ZnCd₂S₃ in I4̄m2 (+2% strain applied along the [100] axis) was studied in PBEsol, where its volume equals 23 Å^3/atom.